Simulation summary

[rVV10] GeSeTe (space group Immm), at 4.5 GPa: density of states N(E) averaged over approximately E_F ± 0.2 eV = 0.406 states/eV per atom
[r²SCAN] Rb2ZnSnTe4 (space group No. 121), uniaxially strained by -1.5% along [001], zero transverse strain: calculated VBM–CBM gap = 1.1 eV
[MACE-MPA-0 (machine-learned potential)] CoAg2Cu3Sn6 (space group No. 156): elastic modulus C44 = 29.81 GPa, VRH Poisson's ratio = 0.339, longitudinal sound speed in the polycrystalline material = 3.511 km s⁻¹, polycrystalline shear wave velocity = 1.733 km s⁻¹, Debye temperature Θ_D from the average sound velocity = 211.9 K
[AM05] Ti5Mo3C2N2 (space group No. 5): calculated VBM–CBM gap = 0.0 eV
[PBEsol] Nb4VCo5 (space group P4/mmm): volume per atom = 13 A^3/atom
[r²SCAN] ZrRhAl5 (space group No. 123), under biaxial strain of -0.8% in the (100) plane: unit-cell edge length c = 6.700 angstrom, theoretical density = 4.700 g cm⁻³, average nearest-neighbor distance = 2.595 angstrom, d_min(Al–first shell) = 2.477 angstrom, distance from Al to its farthest first-shell neighbor = 2.945 angstrom, strain along the (100) plane normal = 0.379 %
[r2SCAN+D3(BJ)] SnSeTe (space group No. 1): theoretical density = 5.297 g cm⁻³, average nearest-neighbor distance = 2.630 angstrom, lattice constant a = 4.091 angstrom, unit-cell parameter b = 6.823 angstrom, unit-cell edge length c = 7.697 angstrom, mean distance d_avg of the 4 nearest atoms from the Sn site = 2.674 angstrom
[TPSS] TiMnIr6 (space group P-6m2): magnetic moment per atom = 0.2 μ_B/atom
[HSE06] RhCuAl4 (space group No. 12) (remark: doubtful: it includes the strain energy of another functional's geometry): E_f = -0.5 eV per atom
[r2SCAN+D3(BJ)] P8Se11O (space group No. 1): volume per atom = 24 A^3/atom
[revTPSS] Hf4NbN4 (space group No. 87) (remark: doubtful: it includes the strain energy of another functional's geometry): E_f = -1.6 eV per atom
[PET-MAD-S 1.6 (machine-learned potential)] Ga3BNAs3 (space group No. 8): volume per atom = 18 A^3/atom
[PBEsol] MgZrTe2 (space group No. 194), P = 2 GPa (remark: doubtful: the gap is so narrow that the bands may be inverted): electron effective mass = 0.63 mₑ
[B1WC] CuAlF6 (space group P-3), -2.4% biaxial strain in the (0001) plane (remark: doubtful): calculated VBM–CBM gap = 3.1 eV
[AM05] BiAsSe3 (space group No. 11) (remark: doubtful): hole effective mass m_h* harmonically averaged over directions = 0.672 mₑ
[OFR2] Pb3Cu2Zn2P4 (space group No. 164): density of states N(E) averaged over approximately E_F ± 0.4 eV = 0.206 states/eV per atom